the gas-phase dissociative electron attachment e⁻ + MoO2Cl(NEt2) → MoO2(NEt2)⁻ + Cl
functional: ωB97M-V//ωB97X-D3(BJ)
remark: not checked against measurements; far from the other functionals
0 K thermochemical limit for the reaction: 2.63 eV

N on O's site in a stack of amorphous Al2O3 between TiN(001) electrodes with 5.2 more O per nm², 9.0 Å from the electrode's outer plane at interface 1, in the amorphous Al2O3, at a site bonded to 3 Al, 8.6×10¹³ per cm²
functional: LAK
remark: one site in one model
defect charge state q at the Fermi level of the electrode: 0.00 e
electron transfer to the electrode from the defect (QTAIM/Bader), number of electrons: 0.00
atoms-in-molecules (AIM) net charge on the nitrogen atom: -1.71 e

(101) face of alpha-cristobalite (SiO2) bearing 4.9 silicon-bonded CH3 groups per square nanometer, O atom (in O3; bonded to O, and to C of the surface) of reacted O3 (turned into CH3O3 (with CH3 from the slab, on Si)), coverage 0.61 per nm²
functional: r2SCAN ΔSCF on r2SCAN+rVV10 geometries
remark: not checked against measurements; other products may be lower
ΔBE_initial(O 1s) vs O bonded to O in gas-phase O3: -1.17 eV

copper (Cu) (Fm-3m), substitutional-interstitial Zn-C pair (Zn on the Cu site), 108-site supercell, 4.02 Å apart, sharing 1 host neighbour, C beside 6 Cu
functional: DFT (r2SCAN)
minimum C-Cu distance: 1.90 Å

(010) face of orthorhombic NiSi (Pnma, b shortest), initially bare, with hydrogen adsorbed at an areal density of 7.1 atoms nm⁻², 1.13 nm² cell
functional: r2SCAN+rVV10
remark: a rebuilt layer, which a real surface needn't reach; the starting surface has a lower form
mean Bader charge before modification of surface Si bonded to 1 H of the added atoms: 0.29 e
⟨q_Bader⟩ after modification, surface Si coordinated by 1 added H: 1.05 e
average length of intact back bonds to Ni and Si before modification, for surface Si that bonds to 1 added H: 2.365 Å
⟨d⟩ after modification (intact back bonds to Ni and Si, surface Si with 1 added H): 2.344 Å

Al-substituted rutile TiO2 with interstitial hydrogen (8-f.u. supercell, 1 Al_Ti, 1 H_i), lowest arrangement found, (101) film clamped to the lattice of SnO2, space group P1, the ideal rutile cell's axes
functional: DFT (PBEsol)
remark: the same calculation in r2SCAN+rVV10 missed its lab check; for one orientation of the dopants; the cell is polar, so this may be a frozen ferroelectric's response; r2SCAN+rVV10 missed a lab check of how strain shifts anatase's soft mode; undoped rutile TiO2 comes out much too soft
soft TO mode frequency for E ∥ a: 51 cm-1
frequency of the soft mode polarized along b: 51 cm-1
soft phonon frequency for polarization along c: 51 cm-1
relative weight of the soft mode in the phonon part of the permittivity (E ∥ a): 0.55
soft-mode fraction of the ionic dielectric tensor component ε_ion,bb: 0.56
soft-mode fraction of the ionic dielectric constant along c: 0.33

reaction Mo((CH3)3CN)* → Mo(CH3C(CH2)(CH3)N)* + H* on Mo/N-terminated β-Mo2N(001)
functional: harmonic transition-state theory on RPBE//rev-vdW-DF2
remark: the program warned about an electronic state
decadic logarithm of the forward rate coefficient in s⁻¹ at 200 °C: 2.4
decadic logarithm of the forward rate coefficient in s⁻¹ at 300 °C: 4.1
decadic logarithm of the forward rate coefficient in s⁻¹ at 400 °C: 5.3

charge-compensated In-doped tetragonal HfO2 (P42/nmc) with In on 12.5% of cation sites and vacancies on 3.12% of O sites, stress-free, one quasi-random Hf28In4O62 cell
functional: r2SCAN+rVV10
remark: the tetragonal cell is distorted, and is tetragonal only on average
mean q_B(In): 2.01 e
mean q_B(Hf): 2.73 e
mean q_B(O): -1.36 e